| compound | symmetry | system | theory | surface energy [J/m²] |
|---|---|---|---|---|
| KHTeOF4 | P21 | (10-1) surface | r²SCAN+rVV10 | 0.2 |
| kesterite Cu$_2$ZnGeSe$_4$(101) slab | - | - | r²SCAN+rVV10 | 0.6 |